DFT results

reaction Hf(MeCp)2N* → Hf(MeCp)2* + N* on Hf/N-terminated HfN(100)
functional: RPBE//rev-vdW-DF2
remark: this method puts whole depositions too far uphill; an adsorbate's ring lies on the surface, and has nearly left its metal
reaction energy (each species adsorbed separately): 2.02 eV

reaction Sc(cyclo[C(CH2)CHCHCHCH])(MeCp)* → Sc(MeCp)* + cyclo[C(CH2)CHCHCHCH]* on Sc/Si-terminated ScSi(010) (axes c < a < b)
functional: r2SCAN+rVV10//rev-vdW-DF2
remark: this method puts whole depositions too far uphill
reaction energy (each species adsorbed separately): 0.76 eV

SiI3OCH(CH3)2* → SiI2OCH(CH3)2* + I* on Si/Ti-terminated Ti5Si3(0001)
functional: r2SCAN+rVV10//rev-vdW-DF2
remark: not checked against measurements; run without spin, with rev-vdW-DF2's change with spin added; the program warned about an electronic state; an adsorbate has partly split
reaction energy (each species adsorbed separately): -2.58 eV

H/Ge(001)-(2×1), reaction CH3(g) + H* → CH4(g) (abstraction by a radical) at a surface Sn atom next to Ge, cell cross-section 2.56 nm² parallel to the surface
functional: RPBE//r2SCAN+rVV10
remark: not checked against measurements
reaction energy (from the separated reactants to the separated products): -2.04 eV
reaction energy (from the separated reactants to the adsorbed products, before desorption): -1.92 eV
desorption energy of the gaseous product: -0.12 eV